hexagonal lanthanum oxide in P-3m1, #164, Cr replacing La, charge -2, spin 5/2, about C1 symmetry, nucleus: O with 1 Cr at 2.03 Å and 3 La at 2.35 to 2.43 Å, 2.03 Å from the atom with the most spin, mean of 2 alike / r2SCAN on HSE06 geometries (remark: this charge is never the stable one; the ground state is unsure) / oxygen-17 quadrupole coupling constant (QCC) -1.54 MHz / local spin population from Voronoi analysis 0.079 electrons
tantalum nitride (Ta5N6) in P6_3/mcm, #193, Rh replacing N / r²SCAN / Rh Bader charge -0.59 e / local magnetic moment on Rh 0 Bohr magnetons / relaxation volume 6.4 Å3 / d_min(Rh-N) 2.42 Å / d_min(Rh-Ta) 2.48 Å
wurtzite gallium nitride, B–Mn complex (B_Ga–Mn_Ga), charge 0, C1 symmetry, local vibrational mode: the 7th highest of 9, in a phonon gap / r²SCAN (remark: its lab check passed, but had no case like this) / harmonic vibrational frequency shift on substituting ¹⁰B for the defect's ¹¹B 2.7 1/cm
gas-phase dissociative electron attachment e⁻ + IrCp(CO)(NCMe) → Ir(CO)(NCMe)⁻ (rearranged) + Cp, NCMe: acetonitrile / ωB97M-V//ωB97X-D3(BJ) (remark: not checked against measurements) / thermochemical reaction threshold ΔE(0 K) 1.83 eV
beta-silicon nitride, Si–H complex (Si_N–H_i), N site, CN = 3 (Si), d_avg = 1.74 Å, M = 0 μB (q = 0), 1 μB (q = -1) / r2SCAN + one-dimensional multiphonon theory with HSE06 coupling (remark: one charge is never the lowest (negative U); one vibration describes it poorly; other routes probably dominate; such values missed their lab check badly, and real capture can be far faster) / electron capture cross-section σ_n at room temperature via direct multiphonon emission, defect charge q = 0 before capture 4.4e-18 cm²
Ge(111) with one H on each top Ge atom, etch step (*Ge)GeH2Cl + H(g) → *Ge• + GeH3Cl(g) (H• breaking the last Ge-Ge back bond), surface unit cell of 1.25 nm² / r2SCAN+rVV10 / ΔE_ZPE for the barrier measured from the adsorbed state 0.02 eV / ZPVE correction to the saddle-point energy relative to isolated reactants 0.04 eV / change in zero-point energy on adsorption, before reaction 0.02 eV / difference in zero-point vibrational energy between the separated products and the separated reactants 0.19 eV
an O vacancy with added N near the interface of amorphous HfO2 on amorphous In2O3, 1.0 Å into the amorphous HfO2 from interface 1 / TASK (remark: one site in one model; a metastable level in HSE06; the defect moves or rebonds away from this site; includes a wider rearrangement of the stack; the same calculation in HSE06 missed its lab check) / defect level (+4/+3) above E_V of a-In2O3 1.32 eV
intermediate species in Zr–O bond rupture via F⁻ attack on Zr(OH)3-OZr(OH)3 (a molecular model of ZrO2) in aqueous medium, 4 further explicit waters, etchant at 1 mol/L, a path on which the metal first binds the new group; at this point: with the bond whole and a new group other than water on the metal / B3LYP-D4/C-PCM / length of the Zr–O bond to the leaving group 2.196 Å / zirconium–fluorine distance in the new bond 2.026 Å / angle between the newly formed bond and the leaving-group bond 90 °
baddeleyite (zirconia), Os replacing Zr, charge -2, atom: O with 3 Zr at 2.13 to 2.29 Å and 1 Os at 2.32 Å, 2.3 Å from the defect / PBEsol ΔSCF on r2SCAN geometries (remark: such values missed their lab check) / oxygen 1s core-electron binding energy minus its value at the same site in the defect-free lattice -0.65 eV / O 1s BE shift referenced to the mean over O sites in the pristine host -0.43 eV
one Si atom on isolated graphene with one C6 ring removed and the dangling bonds of its 6 rim carbons each saturated by one F / r2SCAN+rVV10 (remark: r2SCAN+rVV10 missed the one such barrier measured; a trap on the path costs more to leave; leaving the opening costs more) / barrier to cross the sheet from the site where it first adsorbs 0.47 eV
wurtzite ZnO in P63mc, Cu on Zn's site next to a vacancy of O, net spin 0 μB at charge +1 and 1 μB at charge 0 / HISS (remark: one charge is never the lowest (negative U)) / mass-weighted lattice relaxation ΔQ between the +1 and 0 charge states 10.69 amu^½ Å / maximum atomic displacement between charge states +1 and 0 0.75 Å
monoclinic hafnium oxide in P2_1/c, #14, P replacing O, 3-fold O site, q = +1, relaxed to an off-site P_i–V_O-like geometry / HSE / smallest eigenvalue of the on-site force-constant matrix of P 10.9 eV/Å² / middle eigenvalue of the on-site force-constant matrix of P 15.1 eV/Å² / largest eigenvalue of the on-site force-constant matrix of P 28.3 eV/Å²
gas-phase abstraction Al(CH3CH(CH3)O)(CH3)2 + O → Al(CH3CH(CH3)O)(CH2)(CH3) + OH / transition-state theory with Eckart tunneling on ωB97M-V//ωB97X-D3(BJ) (remark: in ωB97M-V at 300 °C it's limited by collisions, so only an upper bound; overstated, as the saddle lies below the reactants; the pair may be trapped as a complex) / common logarithm of the limiting high-pressure reaction probability per collision at 100 °C 0.0 / common logarithm of the limiting high-pressure reaction probability per collision at 200 °C 0.0 / common logarithm of the limiting high-pressure reaction probability per collision at 300 °C 0.0 / common logarithm of the limiting high-pressure reaction probability per collision at 400 °C 0.0
AlP (space group F-43m) doped with 3.8×10²⁰ cm⁻³ Ge occupying 1.56% of the P sublattice, regular array of uncharged dopant atoms, r2SCAN-optimized cell of the undoped host, site point group 3m, spin-orbit effects omitted / TASK on r2SCAN geometries (remark: not checked against measurements; another form is close in energy, and other methods may prefer it; the valence band edge is ill-defined) / computed mean energy of the lowest minority-spin Ge p level in the gap (above the valence band edge) 0.17 eV / computed bottom of the lowest minority-spin Ge p level in the gap (above the valence band edge) 0.07 eV / computed top of the lowest minority-spin Ge p level in the gap (above the valence band edge) 0.33 eV / filling of the lowest minority-spin Ge p level in the gap 100 % / share on Ge of the lowest minority-spin Ge p level in the gap 31 %
the gas-phase dissociative ionization e⁻ + Ti(NHtBu)(OMe)3 → Ti(NHtBu)(OMe)2 + OCH3⁺ (rearranged) + 2 e⁻ / PBE0-D3(BJ)//ωB97X-D3(BJ) (remark: not checked against measurements) / thermochemical reaction threshold ΔE(0 K) 11.27 eV
interstitial Ru in amorphous Ge2As3Se5, lowest-energy site per supercell, averaged over supercells / r2SCAN+rVV10 on r2SCAN geometries (remark: not checked against measurements; a learned potential made the glass; the guest binds to a flaw of the glass in some cells; charge or spin leaves the guest in some cells; a charge between them is left out, as it didn't stay on the guest; inside a band) / transition level (+4/+2) above E_v -0.51 eV